First-principles data

DFT (r2SCAN) predicts that the rhombohedral ZnRhF6 (10-10) surface (No. 148) (7.2 Å thick layer) has a mean nearest-neighbour (NN) spacing of 1.885 Å, a film thickness measured between the outermost atomic centers of 7.975 Å and a closest atom–atom distance of 1.760 Å.

DFT (r2SCAN) predicts that the tetragonal LaPdCuSn2 (100) surface (No. 129) (4.5 Å thick layer) has a mean nearest-neighbour (NN) spacing of 2.709 Å, a film thickness measured between the outermost atomic centers of 2.952 Å and a closest atom–atom distance of 2.578 Å.

DFT (r2SCAN) predicts that the hexagonal CuGe (10-10) surface (No. 194) (13.1 Å thick layer) has a mean nearest-neighbour (NN) spacing of 2.439 Å, a film thickness measured between the outermost atomic centers of 11.50 Å and a closest atom–atom distance of 2.418 Å.

DFT (PBEsol) predicts that the tetragonal Ti5Co4Al (101) surface (No. 123) (5.7 Å thick layer) has a mean nearest-neighbour (NN) spacing of 2.398 Å, a film thickness measured between the outermost atomic centers of 4.941 Å and a closest atom–atom distance of 2.287 Å.

DFT (r2SCAN) predicts that the tetragonal BaAu2Ga2 (100) surface (No. 139) (4.5 Å thick layer) has a mean nearest-neighbour (NN) spacing of 2.749 Å, a film thickness measured between the outermost atomic centers of 2.596 Å and a closest atom–atom distance of 2.583 Å.

DFT (r2SCAN) gives the tetragonal Rh4Al (110) surface (No. 87) (4.2 Å thick layer) a mean nearest-neighbour (NN) spacing of 2.546 Å, a film thickness measured between the outermost atomic centers of 2.994 Å and a closest atom–atom distance of 2.537 Å.

DFT (r2SCAN) predicts that the (10-10) surface of Ag7Cu2 (P-3m1) (9.8 Å film) has a mean nearest-neighbour (NN) spacing of 2.705 Å, a film thickness measured between the outermost atomic centers of 9.436 Å and a closest atom–atom distance of 2.419 Å.

r2SCAN+D3(BJ) gives a 2D form of orthorhombic Te2SeO7 (No. 31) (1 monolayer) a mean nearest-neighbour (NN) spacing of 1.778 Å, a thickness between the outermost atoms of 9.536 Å, a cell length a of 4.758 Å and a cell parameter along the b axis of 8.439 Å.